First-principles data

Formula & Space group & Theory & Result \\
\hline
Hf$_{3}$SnN$_{2}$ & P6$_{3}$/mmc & r²SCAN & average QTAIM atomic volume of Hf 13.4 Å^3; average QTAIM atomic volume of Sn 24.9 Å^3; average QTAIM atomic volume of N 12.0 Å^3 \\
La$_{21}$Mn$_{8}$Sn$_{7}$C$_{12}$ & Fm-3m & r²SCAN & average QTAIM atomic volume of La 25.0 Å^3; average QTAIM atomic volume of Mn 14.1 Å^3; average QTAIM atomic volume of Sn 46.5 Å^3; average QTAIM atomic volume of C 15.9 Å^3 \\
Cs2NiCrS4 & Fddd & r²SCAN+rVV10 & average QTAIM atomic volume of Cs 36.4 Å^3; average QTAIM atomic volume of Ni 12.6 Å^3; average QTAIM atomic volume of Cr 9.9 Å^3; average QTAIM atomic volume of S 30.7 Å^3 \\
C$_{6}$H$_{5}$N$_{2}$NaO$_{6}$ & C2 & r²SCAN+rVV10 & average QTAIM atomic volume of Na 8.5 Å^3; average QTAIM atomic volume of C 9.0 Å^3; average QTAIM atomic volume of O 16.2 Å^3; average QTAIM atomic volume of N 7.0 Å^3; average QTAIM atomic volume of H 4.0 Å^3 \\